Q: What does GGA-PBEsol give for the (10-10) surface of Mg₃SSe₂ (P-3m1, No. 164) (13.1 Å film)?
A: The E_vac − E_CBM is 3.7 eV.

Task: estimate the PET-OMat-S+D3(BJ) (machine-learned potential) result for neutral S on the Sb site in S₃Sb₂ (R-3m, No. 166) (under +1.5% of biaxial strain in the (0001) plane, 35-atom cell, S-rich).
Answer: energy of formation 1.0 eV

Q: What does GGA-PBE give for the (100) surface of GeO₄Zr (I-4m2, No. 119) (5.7 Å film)?
A: The calculated direct band gap is 2.826 eV.

Q: What does GGA-PBEsol give for the (110) surface of HfSi₄Ti (F222, No. 22) (8.5 Å film)?
A: The electron work function is 4.2 eV.